IrB, (100) film, about 8 Å thick | LDA (remark: doubtful) | D(E) averaged from about 0.2 eV below to about 0.2 eV above E_F: 0.502 states/eV per atom
ZnIn2 in Fm-3m, Sn substituting for In, 1 in 16 | HSE (remark: doubtful) | D(E) averaged from about 0.4 eV below to about 0.4 eV above E_F: 0.284 states/eV per atom
BaAs3 in P2_1/c, No. 14, (010)-oriented surface, 15.7 Å thick film | r²SCAN | surface energy per unit area: 0.47 J m-2
In4SbSe3 in I4/mmm, No. 139 | PET-MAD-S 1.6 (machine-learned potential) | polycrystalline shear modulus in the Voigt-Reuss-Hill approximation: 27.91 GPa | E_Hill: 71.79 GPa | elastic stiffness coefficient c11: 101.2 GPa | elastic stiffness coefficient c12: 31.01 GPa | elastic stiffness coefficient c13: 33.27 GPa | elastic stiffness coefficient c33: 106.6 GPa